DFT results

rev-vdW-DF2 predicts that the surface reaction CH₃CH₂CH₃_ads → CH₃CH₂CH₂_ads + H_ads on single-crystal Rh(211) (remark: not checked against measurements) has a ΔEr (each adsorbed species calculated separately) of -0.26 eV.

HSE06-D3(BJ)//r2SCAN+rVV10 gives the reaction [CH3S]* + Hf(NMe2)4 → NMe2* + [CH3S]Hf(NMe2)3 (Hf(NMe2)4 = tetrakis(dimethylamido)hafnium) at a full inhibitor layer of methanethiol (bound by MeSH + OH* → CH3S* + H2O; 3.3 per nm²), less one molecule per cell, on amorphous HfO2 with 6.7 OH per nm² (1.19 nm² cell) (remark: not checked against measurements; in the adsorbed product the ligand only bridges to the surface; one patch of a glass that a learned potential made) a reaction energy to the adsorbed products, relative to the separated reactants of -1.17 eV.

rev-vdW-DF2 predicts that the reaction cyclo[CH2CH2CH2CH2CH2]* → cyclo[CH2CH2CH2CH2CH]* + H* on Si-terminated tetragonal MoSi2(112) (remark: not checked against measurements) has a ΔEr (each adsorbed species calculated separately) of -0.81 eV.

rev-vdW-DF2 predicts that the reaction AlH(CH₃)₂* + RhF₆* → AlH(CH₃)₂F* + RhF₅* on the Al/Rh-terminated RhAl(110) surface (remark: this method puts whole depositions too far uphill; a bond is so stretched that an adsorbate may be little more than its pieces; a pose with a barely broken bond is lower) has a ΔEr (each adsorbed species calculated separately) of -3.76 eV.